Simulation summary

Q: What does binary-encounter-Bethe (BEB) theory on Hartree-Fock orbitals with an ωB97M-V threshold give for gaseous BiF2 (name: bismuth difluoride) (remark: not checked against measurements)?
A: The total electron ionization (EI) cross-section maximum is 5.65 Å² and the electron energy at the ionization cross section maximum is 90 eV.

Task: estimate the binary-encounter-Bethe (BEB) theory on Hartree-Fock orbitals with an ωB97M-V threshold result for gaseous Ru(O)H (name: hydridooxoruthenium) (remark: not checked against measurements; Hartree-Fock's electronic state may differ from DFT's).
Answer: total electron ionization (EI) cross-section maximum 6.61 Å² and electron energy at the ionization cross section maximum 82 eV

Q: What does binary-encounter-Bethe (BEB) theory on Hartree-Fock orbitals with an ωB97M-V threshold give for gaseous TiH (name: titanium monohydride) (remark: not checked against measurements; Hartree-Fock's electronic state may differ from DFT's)?
A: The total electron ionization (EI) cross-section maximum is 5.54 Å² and the electron energy at the ionization cross section maximum is 44 eV.

Q: What does binary-encounter-Bethe (BEB) theory on Hartree-Fock orbitals with an ωB97M-V threshold give for gaseous Si(OH)2(OEt)2 (name: diethoxydihydroxysilane) (remark: not checked against measurements)?
A: The total electron ionization (EI) cross-section maximum is 18.8 Å² and the electron energy at the ionization cross section maximum is 87 eV.